Task: estimate the r2SCAN+rVV10 result for the reaction O-H* + (O)2Zr(C5H5)(NMe2)* → (O)3Zr(C5H5)* + HNMe2 (later ligand exchange; following O-H* + ZrCp(NMe2)3 → O-Zr(C5H5)(NMe2)2* + HNMe2 and then O-H* + O-Zr(C5H5)(NMe2)2* → (O)2Zr(C5H5)(NMe2)* + HNMe2; the grafted Zr is bonded to three O of the surface) on (0001) surface of α-Al2O3, hydroxylated with 15.3 bridging OH per nm² (1.37 nm² surface cell) (remark: the proton has already passed before the step; the saddle may be that of another motion; the starting fragment isn't quite the equation's; charges from the smooth valence density).
Answer: Bader charge on the reacting Zr atom in the transition state 2.44 e and Bader charge on the reacting N atom in the transition state -1.16 e